Formula, Theory, Remark, Result
the reaction Al(CH3CH(CH2)CH3)2* → Al(CH3CH(CH2)CH3)* + CH3CH(CH2)CH3* on Al/Co-terminated CoAl(110), rev-vdW-DF2, -, aluminum-carbon distance in the activated complex (bond being broken) 2.47 Å; magnitude of the TS imaginary frequency with the slab atoms held fixed 71 cm^-1; net Bader charge of the adsorbate at the transition state 0.53 e; change in forward activation energy on including zero-point energy 0.03 eV
the reaction Al(CH3)Cl2* → AlCl2* + CH3* on Al/Rh-terminated RhAl(110), rev-vdW-DF2, -, aluminum-carbon distance in the activated complex (bond being broken) 2.54 Å; magnitude of the TS imaginary frequency with the slab atoms held fixed 68 cm^-1; net Bader charge of the adsorbate at the transition state 0.16 e; change in forward activation energy on including zero-point energy 0.00 eV
the reaction Al(N(CH3)2)(CH3)2* → Al(N(CH3)2)(CH3)* + CH3* on Mo(321), rev-vdW-DF2, -, aluminum-carbon distance in the activated complex (bond being broken) 2.46 Å; magnitude of the TS imaginary frequency with the slab atoms held fixed 146 cm^-1; net Bader charge of the adsorbate at the transition state -0.26 e; change in forward activation energy on including zero-point energy -0.03 eV
reaction Al(N(CH3)2)(C2H5)* → Al(N(CH3)2)* + C2H5* on Al-terminated γ-TiAl(110), rev-vdW-DF2, -, aluminum-carbon distance in the activated complex (bond being broken) 2.83 Å; magnitude of the TS imaginary frequency with the slab atoms held fixed 32 cm^-1; net Bader charge of the adsorbate at the transition state -0.91 e; change in forward activation energy on including zero-point energy -0.05 eV
Al(CH3)Cl* dissociation into AlCl* and CH3* on the Al-terminated θ-CuAl2(001) surface, rev-vdW-DF2, -, aluminum-carbon distance in the activated complex (bond being broken) 2.89 Å; magnitude of the TS imaginary frequency with the slab atoms held fixed 87 cm^-1; change in forward activation energy on including zero-point energy -0.03 eV
reaction Al(MeCp)(CH3)2* → Al(MeCp)(CH3)* + CH3* on Al/Sc-terminated Al3Sc(111), rev-vdW-DF2, -, aluminum-carbon distance in the activated complex (bond being broken) 2.46 Å; magnitude of the TS imaginary frequency with the slab atoms held fixed 159 cm^-1; net Bader charge of the adsorbate at the transition state -1.11 e; change in forward activation energy on including zero-point energy -0.01 eV
step in which adsorbed Al(C2H5)3I and adsorbed TiI3 react to give adsorbed Al(C2H5)2I and adsorbed Ti(C2H5)I3 on Al-terminated Al3Ti(110), rev-vdW-DF2, "the barrier may be too low, as DFT didn't follow the whole path", aluminum-carbon distance in the activated complex (bond being broken) 2.83 Å; r(C···Ti) of the newly forming bond in the transition structure 3.21 Å; magnitude of the TS imaginary frequency with the slab atoms held fixed 36 cm^-1; net Bader charge of the adsorbate at the transition state -1.54 e; change in forward activation energy on including zero-point energy 0.00 eV
Al(CH3)F(ads) → AlF(ads) + CH3(ads) on Rh(111), rev-vdW-DF2, -, aluminum-carbon distance in the activated complex (bond being broken) 2.53 Å; magnitude of the TS imaginary frequency with the slab atoms held fixed 59 cm^-1; net Bader charge of the adsorbate at the transition state 1.01 e; change in forward activation energy on including zero-point energy -0.01 eV